First-principles data

compound, system, theory, remark, mean energy of the second-lowest majority-spin Re d level in the valence band (above the valence band edge) [eV], bottom of the second-lowest majority-spin Re d level in the valence band (above the valence band edge) [eV], top of the second-lowest majority-spin Re d level in the valence band (above the valence band edge) [eV], filling of the second-lowest majority-spin Re d level in the valence band [%], share on Re of the second-lowest majority-spin Re d level in the valence band [%]
HfS2 (P-3m1) with Re on 11.1% of the Hf sites (1.7×10²¹ cm⁻³), "bulk layered crystal, periodic array of neutral dopants, at the undoped r2SCAN+rVV10 lattice, no spin-orbit coupling", HSE06 on r2SCAN+rVV10 geometries, not checked against measurements, -0.100, -0.100, -0.100, 100, 38